Q: What does HSE06 give for Ir$_{2}$CoAl(11$\bar{2}$0) (space group P3m1) (4.1 Å slab) (remark: doubtful: it includes the strain energy of another functional's geometry)?
A: The surface energy is 2.33 J/m2.

Q: What does MS0 give for V$_{2}$Sn(101) (space group I4/mmm) (15.2 Å slab) (remark: doubtful: it includes the strain energy of another functional's geometry)?
A: The surface energy is 2.07 J/m2.

Task: estimate the rev-vdW-DF2 result for Pd$_{8}$GaTe$_{2}$(001) (space group P$\bar{1}$) (12.7 Å slab) (remark: doubtful: it includes the strain energy of another functional's geometry).
Answer: surface energy 0.80 J/m2

Q: What does r2SCAN+D3(BJ)-ATM give for yttrium fluoroselenide(101) (space group P4/nmm) (10.1 Å slab)?
A: The surface energy is 1.02 J/m2.

Q: What does MACE-MPA-0 (machine-learned potential) give for NiCu$_{4}$Al$_{2}$(11$\bar{2}$0) (space group R3m) (5.3 Å slab)?
A: The surface energy is 1.33 J/m2.

Q: What does PBEsol give for Zr$_{3}$GeO(110) (space group Cmcm) (13.4 Å slab)?
A: The surface energy is 2.03 J/m2.

Q: What does BEEF-vdW give for the (101) surface of BaScAs (space group P4/nmm) (4.0 Å film) (remark: doubtful: it includes the strain energy of another functional's geometry)?
A: The surface energy is 0.64 J/m2.

Task: estimate the HSE06 result for TiNb(110) (space group Pm$\bar{3}$m) (13.7 Å slab) (remark: doubtful: it includes the strain energy of another functional's geometry).
Answer: surface energy 1.90 J/m2

Task: estimate the LDA result for Ag$_{2}$TeI$_{4}$(100) (space group I4/m) (4.0 Å slab) (remark: doubtful: it includes the strain energy of another functional's geometry).
Answer: surface energy 0.27 J/m2

Q: What does BEEF-vdW give for ordered Ga$_{0.75}$Al$_{0.25}$P$_{0.25}$Sb$_{0.75}$(11$\bar{2}$0) (space group P3m1) (10.5 Å slab) (remark: doubtful: it includes the strain energy of another functional's geometry)?
A: The surface energy is 0.38 J/m2.

Task: estimate the HSE06 result for ordered K$_{0.5}$Li$_{0.5}$Br(010) (space group Cmcm) (21.7 Å slab).
Answer: surface energy 0.21 J/m2

Q: What does HSE06 give for NbTi$_{2}$C$_{3}$(10$\bar{1}$0) (space group P$\bar{3}$m1) (13.3 Å slab) (remark: doubtful: it includes the strain energy of another functional's geometry)?
A: The surface energy is 3.88 J/m2.

Task: estimate the HSE06 result for Zn$_{3}$SeTe$_{2}$(010) (space group Cc) (12.6 Å slab).
Answer: surface energy 0.31 J/m2

Task: estimate the PET-OMat-S (machine-learned potential) result for CuAlSSe(010) (space group Cc) (15.3 Å slab).
Answer: surface energy 0.42 J/m2

Q: What does r²SCAN give for the (100) surface of CrRu2 (space group Pnma) (5.1 Å film)?
A: The surface energy is 3.03 J/m2.

Q: What does r²SCAN give for RhGa$_{3}$(100) (space group P4$_{2}$/mnm) (9.7 Å slab)?
A: The surface energy is 1.44 J/m2.